Computed values

the reaction Cu(iPr-amd)* → Cu* + iPr-amd* on Al/Cu-terminated η2-CuAl(001) (axes b < c < a), iPr-amd: N,N'-diisopropylacetamidinate / optB88-vdW//rev-vdW-DF2 (remark: this method puts whole depositions too far uphill) / ΔE$_{rxn}$ (species adsorbed separately) -0.29 eV
amorphous As2Se3, reaction As-Se + NH3 → As-NH2 + H-Se of one molecule with one As-Se bond, at one 2.43 Å bond picked for a low transition state and for a low product, with the attacked As bonded to 3 Se, and the leaving Se to 2 As at an angle of 91° to the bond / rev-vdW-DF2 on r²SCAN+rVV10 geometries (remark: the same calculation in r2SCAN+rVV10 missed its lab check on reaction energies; a learned potential made the glass) / energy of reaction from the separated gas molecule and glass, negative when energetically favored 0.47 eV
CHNH(a) → CNH(a) + H(a) on Ti$_5$Si$_3$(0001)-Si/Ti / rev-vdW-DF2 (remark: not checked against measurements; the program warned about an electronic state; an adsorbed atom has sunk below the surface) / ΔE$_{rxn}$ (species adsorbed separately) -0.89 eV
the reaction AlH3(N(CH3)3)* → AlH2(N(CH3)3)* + H* on Al-terminated NiAl(100) / RPBE//rev-vdW-DF2 (remark: this method puts whole depositions too far uphill) / ΔE$_{rxn}$ (species adsorbed separately) 0.02 eV
CH$_2$CHCHC* dissociation to CHCHCHC* and H* on C54-phase TiSi$_2$(131) with mixed Si/Ti termination (indexed with a < b < c) / RPBE//rev-vdW-DF2 (remark: not checked against measurements) / ΔE$_{rxn}$ (species adsorbed separately) 0.16 eV
dissociation step *CH$_2$NH$_2$ → *CH$_2$ + *NH$_2$ on the (110) facet of RuAl terminated by both Al and Ru / rev-vdW-DF2 (remark: not checked against measurements) / ΔE$_{rxn}$ (species adsorbed separately) -0.28 eV
reaction CH$_3$CH$_2$CH$_2$* → CH$_3$CH$_2$CH* + H* on Al-terminated D023-ZrAl$_3$(110) / RPBE//rev-vdW-DF2 (remark: not checked against measurements) / ΔE$_{rxn}$ (species adsorbed separately) -0.04 eV
AlOF (amorphous), ligand transfer F* + Ga(CH3)3 → CH3* + GaF(CH3)2, which hands CH3 to a top Al atom (originally bonded to 4 F and 2 O), surface unit cell of 1.39 nm² / r²SCAN+rVV10 (remark: not checked against measurements; one site of one small amorphous model; the ligand ends on another atom; the starting site has a lower form) / ΔE$_r$ from the lowest-energy bound state found to the separated products 2.54 eV